Formula & Symmetry & Case & Functional & Surface energy σ [J/m^2] \\
\hline
NbAlC & P4/nmm & (110) surface, 8.9 Å film & PET-OMAD-S (machine-learned potential) & 1.34 \\